| Compound | Space group | Case | Theory | Remark | Result |
|---|---|---|---|---|---|
| N2H4 adsorbed on Ir(211) precovered with 1.6 acac per nm² | - | 1.82 nm² cell, acac: acetylacetonate | rev-vdW-DF2 | this method missed its lab check on clean surfaces; the layer rearranges into a higher form than its reference, and a lower one may exist; the layer has a lower arrangement that the search missed; the search may have missed a lower arrangement of the layer; the clean surface's cell may differ in width | change in adsorption energy relative to the clean surface (positive = weaker binding) -0.06 eV |
| dissociation of adsorbed Ni(CO)<sub>4</sub> into adsorbed Ni(CO)<sub>3</sub> and CO on the Ni/Si-terminated NiSi(111) surface already bearing 6.9 CO per nm² | - | periodic surface cell of 1.16 square nanometres | harmonic transition-state theory on rev-vdW-DF2 | this method missed its lab check on clean surfaces' barriers; the surface itself rearranges; the layer rearranges into a higher form than its reference, and a lower one may exist; may be too fast, as any rise to the separated fragments isn't counted | log10(k<sub>f</sub>/s⁻¹) at 200 °C 6.6; log10(k<sub>f</sub>/s⁻¹) at 300 °C 7.1; log10(k<sub>f</sub>/s⁻¹) at 400 °C 7.5; common logarithm of the reaction probability per surface collision from the gas phase at 300 °C, layer blocking not included -5.9 |
| N at the coincidence interface of Rh(111) with TiN(001) | - | one solute atom per 1.00 nm², matched at 16:11 surface cells, rotated by 4.3°, TiN strained by 2.4% and -0.8% | r²SCAN | this method missed its lab check; an idealized interface, with no sites tried inside the TiN; the host has moments that may be an artifact | effect of solute on work of separation, per solute atom, Rice-Wang (positive = cohesion-enhancing, negative = embrittling), Rh-side fracture surface carrying the solute -1.06 eV; change in work of separation per unit area (solute on the Rh fracture surface) -0.17 J/m² |
| SiC | P63mc | C on Si's site at the C core of the basal 30° Shockley partial, 4H polytype, Burgers vector 1/3⟨1-100⟩, line along ⟨11-20⟩, glide plane (0001), core structure: glide set, with its core atoms paired along the line, one defect per 12.3 Å of line | r²SCAN | - | nearest-neighbor distance of C in bulk, q = 0 1.67 Å; Löwdin charge of C in the bulk, charge state 0 0.11 e; bulk defect relaxation volume (q = 0) -9.8 Å^3 |
| MgZnO2 | Pmc21 | Zr on Zn's site, an ordered alloy | r²SCAN | - | QTAIM charge of the Zr atom with the defect in the +2 charge state 2.55 e |
| reaction Cu(Me-amd)* + H* → Cu* + HMe-amd* on Al/Cu-terminated θ-CuAl2(101) | - | HMe-amd: N,N'-dimethylacetamidine, Me-amd: N,N'-dimethylacetamidinate | harmonic transition-state theory on rev-vdW-DF2 | this method missed its lab check on barriers | log10 of the forward rate coefficient in s⁻¹ per surface site at 200 °C, for unit coverages of the reactants -0.6; log10 of the forward rate coefficient in s⁻¹ per surface site at 300 °C, for unit coverages of the reactants 1.8; log10 of the forward rate coefficient in s⁻¹ per surface site at 400 °C, for unit coverages of the reactants 3.5; lg(k<sub>rev</sub>/s⁻¹) at 300 °C, site-normalised, unit coverages 7.2 |
| gallium antimonide GaSb | - | point defect Y<sub>Ga</sub>, charge state 0, optimized geometry with off-center Y, similar to an interstitial-vacancy complex | r²SCAN | - | distance of the yttrium atom from its nominal lattice position 2.26 Å |
| H<sub>2</sub>O<sub>2</sub>/HF-mediated oxidation of the Ge-Ge bond of GeH<sub>2</sub>(OH)-GeH<sub>3</sub> (cluster model for Ge) in water | - | 3 extra explicit H2O, preassociated etchant at 1 mol/L, multistep oxidation | ωB97M-V/C-PCM//B3LYP-D4 | this method missed its lab check; probably too high, as this functional overestimates saddles with a long O-O bond; ωB97M-V's barriers for Ge and SiGe are far above those from measured etch rates | Gibbs free energy of activation ΔG‡ at 25 °C for the greatest climb from the reactants or any previously reached minimum 123.1 kJ/mol; base-10 logarithm of the per-bond Eyring rate in s⁻¹ at 25 °C and a pre-associated etchant concentration of 1 mol L⁻¹ -8.8 |
| SiHI2 adsorbed on Si-terminated CoSi2(111) precovered with 2.7 Me-amd per nm² | - | 1.49 nm² cell, Me-amd: N,N'-dimethylacetamidinate | optB88-vdW//rev-vdW-DF2 | the same calculation in rev-vdW-DF2 missed its lab check on clean surfaces; the layer rearranges into a higher form than its reference, and a lower one may exist; an adsorbed state may be short-lived; the layer has a lower arrangement that the search missed; the clean surface's cell may differ in width | change in adsorption energy relative to the clean surface (positive = weaker binding) -0.09 eV |
| γ-InSe (R3m) doped with As on 6.25% of the Se sites (1.1×10²¹ cm⁻³) | - | bulk vdW solid, neutral dopant array, 3-fold In-coordinated site in the lower half of the layer (z), undoped-host lattice parameters from r2SCAN+rVV10, site point group 3m, SOC off | TASK on r2SCAN+rVV10 geometries | the same calculation in HSE06 missed its lab check; another form is close in energy, and other methods may prefer it | BM shift (undoped host, RBA, same hole density p) 0.894 eV; optical hole mass with E<sub>F</sub> shifted rigidly in the undoped host bands to give the same hole count 0.694 mₑ; unscreened plasma energy of the undoped host in the rigid-band approximation at the same hole concentration 1.45 eV |
| Nb | Im-3m | in shear on (110) along [1-10], other stresses relaxed | RPBE | past the first instability in r2SCAN | τ<sub>true</sub> at shear strain γ = 7% 3.14 GPa; τ<sub>true</sub> at shear strain γ = 10.5% 4.87 GPa; τ<sub>true</sub> at shear strain γ = 14% 6.72 GPa; τ<sub>true</sub> at shear strain γ = 17.5% 8.13 GPa; τ<sub>true</sub> at shear strain γ = 21% 8.71 GPa; τ<sub>true</sub> at shear strain γ = 22.8% 8.57 GPa |
| F-covered Ag(100) at a coverage of 9.0 F atoms/nm², starting from the clean surface | - | reaction 1/2 F2(g) → F(surface), in-plane supercell area: 1.33 nm2 | rev-vdW-DF2//r2SCAN+rVV10 | r2SCAN+rVV10 missed its lab check | cumulative average reaction energy up to this coverage, starting from zero -2.44 eV; average ΔE of reaction over the coverage range from 6.0 per nm² to the present coverage -2.13 eV |
| amorphous SiO<sub>2</sub> terminated with 2.1 OSiMe3 and 2.1 OH per nm² | - | O atom (in C3H6O2; bonded to H and C; donating an H bond to O) of reacted EtCOOH (turned into C4H9O2 (with CH3 from the slab, on Si)), coverage = 0.69/nm2 | PBEsol ΔSCF on r2SCAN+rVV10 geometries | its lab check passed, but had no case like this; one small patch, and a learned potential made the glass; the surface is metastable, as it has a lower form; other products may be lower | O 1s core ionization energy (relative to the vacuum level of the surface with no adsorbate, calibrated using one experimental peak) 537.32 eV; ΔBE(O 1s) vs. the substrate peak -0.22 eV |
| decomposition of surface-bound SiH<sub>3</sub>Cl to surface-bound SiH<sub>2</sub>Cl and H on Si-terminated IrSi(011) (b < a < c) bearing an F precoverage of 10.2 per nm² | - | periodic surface cell of 1.57 square nanometres | r2SCAN+rVV10//rev-vdW-DF2 | the same calculation in rev-vdW-DF2 missed its lab check on clean surfaces' barriers; the layer has a lower arrangement that the search missed; the saddle has no imaginary mode on a rigid slab; the surface itself rearranges; counts from the reactant's rearranged layer; the top may be too high, as its layer is in a higher form than the reactant's; the search may have missed a lower arrangement of the layer; may include a further rebuilding of the surface; DFT didn't follow the whole path; the clean surface's value is doubtful | ΔE<sub>a</sub>,app (covered − clean), with gas-phase reference states 0.02 eV |
| O_i defect in amorphous Ga-Zn oxide, cation ratio Ga:Zn = 1:5 | - | where at net charge 0 the defect is a peroxide dumbbell, its two O ends bound to Zn at 2.02/2.03/2.10 Å and 1.96/2.16 Å respectively | r²SCAN | a learned potential made the glass; not checked against measurements, and a related check on crystals missed; a single hole may be bound too weakly; one site in one model; a lower form exists; includes a lasting rearrangement of the glass | effective correlation energy U 0.18 eV |
| cubic C | Fd-3m, no. 227 | Ti substituting for C at the Lomer dislocation, Burgers vector 1/2⟨110⟩, line along ⟨110⟩, glide plane (001), core structure: 5/7 ring, one defect per 10.1 Å of line | r²SCAN | this method missed its lab check in Si; the crystal between the cell's cores is strongly sheared | binding energy to the dislocation in charge state 0 (positive = attractive) 6.96 eV; binding energy to the dislocation in charge state -1 (positive = attractive) 8.32 eV |
| amorphous In-Zn-O with In:Zn = 2:1 | - | O atom (bonded to 3 In and 1 Zn at 2.03 to 2.34 Å), melt-quench model no. 8, without defects | LAK on r2SCAN geometries | such values missed their lab check; a learned potential made the glass | ¹⁷O quadrupole coupling C_Q (eQV_zz/h) 2.83 MHz |
| bare Ni(111) | - | ordered monolayer of the sulfonic acid C6H6O3S (R-SO3H → RSO3* + ½ H2, R = phenyl), 4.81 molecules per nm², 2 per cell | rev-vdW-DF2 | this kind of calculation missed its lab check; such changes were mostly too negative | coating-induced work function change -2.73 eV |
| amorphous In-Ga-O with In:Ga = 1:1 | - | Ga atom (with a share of the trapped electrons; neighbours O at 1.91, 1.93 and 1.98 Å; nearest metal Ga at 2.45 Å; 2.26 Å from the defect) at an O vacancy holding one H (charge -1; as H on metal; the missing O was bonded to 2 In and 2 Ga; nearest metals Ga at 2.3 Å, In at 2.3 Å, Ga at 2.5 Å, In at 2.7 Å and Ga at 2.8 Å) | HSE06 ΔSCF on r2SCAN geometries | not checked against measurements; a learned potential made the glass; it may ionize in a larger cell; metals trap two of the electrons, and in HSE06 such forms are almost never as stable as charge +1; without the cell's charged background, about 0.2 eV higher per unit of positive charge | Ga 2p core-level binding energy shift relative to the Ga average in the defect-free film -1.11 eV |
| orthorhombic molybdenum nitride MoN | Pnma, no. 62 | vacancy-mediated Ge diffusion, on the Mo site, paired with a V_Mo, axes b < c < a | r²SCAN | not checked against measurements; the perfect host can distort, which makes this less sure; a structure wasn't relaxed in its final electronic state; activation energies built on it missed their lab check | activation energy for migration in the [010] direction 2.78 eV; upper bound on the barrier to 3D long-range migration, E<sub>m</sub> 3.44 eV; highest transition-state energy among the impurity hops, referenced to the ground-state impurity–vacancy complex 2.78 eV |
| tetragonal (P42/nmc) HfO2 with La on 3.12% of the cation sites, Y on 3.12% of the cation sites and compensating vacancies on 1.56% of the O sites | - | stress-free, one quasi-random Hf30LaYO63 cell | r2SCAN+rVV10 | the tetragonal cell is distorted, and is tetragonal only on average | mean Z* of La 4.20 e; mean Z* of Hf 5.21 e; mean Z* of Y 3.98 e; mean Z* of O -2.61 e |
| Si(OSiH<sub>3</sub>)<sub>2</sub>(OH)–OH + H<sub>3</sub>O⁺(aq) (Si–O acid hydrolysis, SiO<sub>2</sub> cluster model) | - | 1 M etchant, 3 more waters treated explicitly, associative channel | LC-ωPBE-D3(BJ)/SMD//B3LYP-D4 | this method missed its lab check; the change with temperature is unreliable; probably too high, as the hydronium must stay beside the bond | log₁₀(k<sub>TST</sub>/s⁻¹) per bond (80 °C, [etchant] = 1 M) 0.6; log₁₀(k<sub>TST</sub>/s⁻¹) per bond (160 °C, [etchant] = 1 M) 1.1 |
| TMSCl on clean ZrN(100) | - | associative (non-dissociative) adsorption at 0.73 nm⁻² | r2SCAN+rVV10 | this method missed its lab check; the program warned about an electronic state; at best metastable, as a reacted form is lower in r2SCAN+rVV10 | ΔE<sub>ads</sub> (negative means binding) -0.84 eV |
| cubic intermetallic Mo<sub>3</sub>Al | Pm-3n, no. 223 | free-standing (110) slab, 0.61 nm thick,, 7 atomic planes, Mo termination top and bottom, bulk-truncated d<sub>12</sub>(Mo–Al) = 0.87 Å, 300 K, I ∥ [1-10] | r²SCAN | not checked against measurements; magnetic here, unlike the bulk, perhaps spuriously; functionals differ widely on its moments | ballistic conductance per unit width 3.20 G₀/nm; ballistic conductance normalised to cross-sectional area 0.404 ×10¹⁵ S/m²; conductance per unit cross section relative to bulk in the ballistic limit 0.814; CRTA conductivity divided by the bulk value at identical τ 0.557; majority-spin ballistic conductance fraction G<sub>maj</sub>/(G<sub>maj</sub> + G<sub>min</sub>) 46 % |
| the second transition state in the aqueous cleavage of the Si-O bond of Si(OH)2F-OSiH3 (a cluster model of SiO2) by water | - | 1 further explicit water, in pure water, associative path; at this point: 2 H transfers | ωB97M-V/SMD//B3LYP-D4 | - | Wiberg bond order between the central Si and the leaving O 0.52; net atomic charge of the silicon centre from intrinsic atomic orbitals 1.92 e; charge of the departing O atom in the intrinsic atomic orbital basis -1.02 e |
| encounter complex in the gas-phase protolytic reaction of WO(CH<sub>3</sub>O)<sub>3</sub>Cl with CH<sub>3</sub>OH yielding WO(CH<sub>3</sub>O)<sub>4</sub> and HCl | - | multiplicity: singlet | PW6B95-D3(BJ)//ωB97X-D3(BJ) | not checked against measurements | 298 K enthalpy referenced to the isolated reactants -56.8 kJ/mol |
| free-standing Hf<sub>0.5</sub>Zr<sub>0.5</sub>O<sub>2</sub> slab (parent phase: monoclinic P21/c, orientation: (011), cation layers: 8) | - | alternating Hf and Zr planes, 1 HCl adsorbed per 38 Å² cell on each surface | one-shot HSE06 on r2SCAN+rVV10 orbitals and geometries | not checked against measurements; sensitive to the arrangement of H; the k-mesh can miss a band edge | bulk-based electron affinity of the surface with the higher vacuum level 3.32 eV; electron affinity (EA) based on the bulk conduction band edge, on the side where the vacuum level is lower 3.23 eV |
| SiHCl<sub>3</sub>* dissociation to SiCl<sub>3</sub>* + H* on the (10-12) face of Si-terminated TaSi<sub>2</sub> carrying 7.9 CH<sub>3</sub>O per nm² | - | periodic surface cell of 1.53 square nanometres | RPBE//rev-vdW-DF2 | the layer has a lower arrangement that the search missed; the surface itself rearranges; counts from the reactant's rearranged layer; the search may have missed a lower arrangement of the layer; may include a further rebuilding of the surface; the barrier may be too low, as DFT didn't follow the whole path | transition-state energy referenced to the vapor-phase reactant 1.26 eV |
| amorphous HfOF<sub>2</sub> (a-HfOF<sub>2</sub>) | - | reaction Hf(HCOO)2* + 2 F* → Hf vacancy + HfF2(HCOO)2(g) at a top Hf atom (originally bonded to 6 F), in-plane supercell area: 1.39 nm2 | RPBE//r2SCAN+rVV10 | not checked against measurements; a state may be metastable; one site of one small amorphous model | energy to desorb the etch product 0.86 eV |
| amorphous In-Ga oxide (In:Ga = 1:2) | - | O atom (bonded to 2 In and 1 Ga; 3.78 Å from the defect) at interstitial H (charge +1; as a hydroxyl; nearest metals Ga at 2.4 Å, In at 2.6 Å, Ga at 3.1 Å, Ga at 3.2 Å and In at 3.2 Å) | r²SCAN | not checked against measurements; a learned potential made the glass; includes a lasting rearrangement of the glass; without the cell's charged background, about 0.2 eV higher per unit of positive charge; with the core hole its sign may differ | O 1s XPS binding energy shift (initial-state approximation) referenced to the mean of all O sites in the defect-free film -0.08 eV; O 1s binding energy shift without final-state effects, relative to the same atom in the absence of the defect 0.16 eV |
| Si2N2O | Cmc21 | Al on Si's site next to P on Si's site, in its lowest form at each charge | HSEsol | the supercell may bias an open shell's anisotropy; not checked against measurements | ∂E^f/∂ε<sub>biax</sub>, (001) plane, tensile ε > 0, q = +1, E<sub>F</sub> = VBM 21 meV/%; linear coefficient of E<sub>f</sub>(ε) for uniaxial stress in the [100] direction, ε > 0 in tension, charge state +1, ε<sub>F</sub> at the VBM -2 meV/% |
| corundum (Al<sub>2</sub>O<sub>3</sub>) | - | Ca<sub>Al</sub>–v<sub>O</sub> center, charge -1, atom: Ca with 5 O at 2.10 to 2.43 Å, part of the defect | PBEsol ΔSCF on r2SCAN geometries | such values missed their lab check, which had only other elements | Ca 2p BE shift referenced to the calcium-on-aluminum defect with charge -1 0.00 eV |